We ran PBEsol on Si: the Si(001) surface with 1 C, 2 Cl and 1 Si added, structure c1d6f5 and found that its energy referenced to the starting point is -0.68 eV.